Computed values

Crystal & Symmetry & Functional & Calculated band gap [eV] \\
\hline
Ag$_{16}$Mg$_7$SnGe$_8$Se$_{32}$ & #1 & HSEsol & 1.11 \\